DFT results

According to ωB97M-V//PBE0-D3(BJ), the gas-phase reaction SiHF3 → SiF3 + H has a reaction enthalpy for bond cleavage at 298 K of 422.1 kJ mol⁻¹, a ΔrG (298 K, 1 bar) of 386 kJ mol⁻¹, a ΔrG (500 K, 1 bar) of 361 kJ mol⁻¹ and a ΔrG (700 K, 1 bar) of 336 kJ mol⁻¹.

According to harmonic transition-state theory on RPBE//rev-vdW-DF2, CH3NC(CH3)O(a) → CH3C(O)NCH2(a) + H(a) on the Ru(0001) facet has a base-10 logarithm of the forward reaction rate constant in s⁻¹ at 200 °C of 7.5, a base-10 logarithm of the forward reaction rate constant in s⁻¹ at 300 °C of 8.4, a base-10 logarithm of the forward reaction rate constant in s⁻¹ at 400 °C of 9.1 and a common logarithm of the rate constant of the back reaction in s⁻¹ per site, at 300 °C and unit coverages of 6.0.